DFT results

According to r²SCAN+rVV10, InSb2S4I in C2/m has an ε$_s$ of 50.
At the r²SCAN+rVV10 level, SrCN$_2$ in Pnnm shows an ε$_s$ of 7.
At the PBEsol+U level, Na$_4$Eu(CN$_2$)$_3$ in Im$\bar{3}$m shows an ε$_s$ of 13.
At the DFT (r2SCAN) level, perovskite YScO$_3$ shows an ε$_s$ of 26. As measured, YScO3 (amorphous) has a static permittivity of 17 (film).